Calculated properties

Calculations on an ultrathin sheet of Hf3SSe5 [Cm] (1 layer) with DFT (PBE) (remark: doubtful: it includes the strain energy of another functional's geometry) yield an energy of formation of -1.44 eV/atom. With r2SCAN+rVV10, we obtain for zinc-blende aluminum phosphide [F-43m] an energy of formation of -0.73 eV/atom. Experimentally, it has a formation enthalpy of -39.8 kcal/mol, or -0.863 eV/atom (298 K). Calculations on ordered Sn0.5Ge0.5O2 [P21/c] with RPBE (remark: doubtful: it includes the strain energy of another functional's geometry) yield an energy of formation of -1.35 eV/atom. With MACE-MPA-0 (machine-learned potential), we obtain for Yb4SO3 [Pm-3m] an energy of formation of -2.79 eV/atom. Calculations on AlB2-type tantalum diboride [P6/mmm] with PET-OMat-S (machine-learned potential) yield an energy of formation of -0.64 eV/atom. When it is measured, the formation enthalpy is -209.2 kJ/mol, or -0.7227 eV/atom (hexagonal, 298 K). Calculations on Si3GeCSn [P1] with PET-OMat-S (machine-learned potential) yield an energy of formation of 0.23 eV/atom. With SevenNet-l3i5+D3(BJ) (machine-learned potential), we obtain for LaY2ScO6 [R3] an energy of formation of -3.56 eV/atom. With PBE+D3, we obtain for copper(II) selenide [F-43m] (remark: doubtful: it includes the strain energy of another functional's geometry) an energy of formation of -0.10 eV/atom. In experiments on CuSe (P63/mmc), the formation enthalpy is -39.5 kJ/mol (298 K).